Crystal; Space group; Case; Functional; Formation energy [eV atom⁻¹]
Li4Ag2BiSb; P-4m2; 3 + 3 superlattice; PET-OMAD-S (machine-learned potential); -0.4
Pd₂NiPtGe₄; Pm; 2 + 2 superlattice; DFT-PBEsol; -0.5
TaSiC2; P63mc; -; PET-OMAD-S (machine-learned potential); 0.1
Ba₂AgAuBi₂; P3̄m1; 2 + 2 superlattice; PET-OMAD-S (machine-learned potential); -0.7